{"formula": "cubic CuLaO₃", "xc": "r2SCAN", "energy liberated on incorporation of O₂ [eV per molecule]": 0.00, "first-step O₂ uptake by mass [%]": 0.0}
{"formula": "cubic perovskite FeO₃Sr", "sg": "No. 221", "xc": "r2SCAN", "energy liberated on incorporation of O₂ [eV per molecule]": 0.00, "first-step O₂ uptake by mass [%]": 0.0}
{"formula": "InNaSe₂", "sg": "No. 141", "xc": "r²SCAN+rVV10", "remark": "the crystal is unstable", "energy liberated on incorporation of O₂ [eV per molecule]": 3.85}
{"formula": "S₄WZn", "sg": "No. 82", "xc": "r²SCAN+rVV10", "remark": "the crystal is unstable", "energy liberated on incorporation of O₂ [eV per molecule]": 5.38}
{"formula": "As₂HgS₄", "sg": "No. 5", "xc": "r2SCAN", "remark": "the crystal is unstable", "energy liberated on incorporation of O₂ [eV per molecule]": 3.77}